First-principles data

| formula | case | functional | remark | kt2 (electromechanical coupling) [%] |
|---|---|---|---|---|
| beryllium- and hafnium-codoped wurtzite GaN, with 8.33% and 8.33% of cation sites occupied, respectively | zero pressure, one Ga$_{40}$Be$_{4}$Hf$_{4}$N$_{48}$ SQS | GGA-PBEsol | not checked against measurements | 2.3 |
| wurtzite ZnO with 8.33% of the anions replaced by S | Zn$_{48}$O$_{44}$S$_{4}$ supercell, cell shape and volume relaxed to zero stress | LDA | not checked against measurements | 6.9 |
| wurtzite-structure ZnO with 12.5% cation-site occupancy by yttrium and 6.25% charge-compensating metal-site vacancies | zero pressure, one Zn$_{39}$Y$_{6}$O$_{48}$ SQS | LDA | not checked against measurements | 11.0 |
| wurtzite-structure Zn$_{0.67}$Mg$_{0.33}$O with 2.08% cation-site occupancy by silicon and 2.08% charge-compensating metal-site vacancies | zero pressure, one Zn$_{30}$Mg$_{16}$SiO$_{48}$ SQS | LDA | not checked against measurements | 12.6 |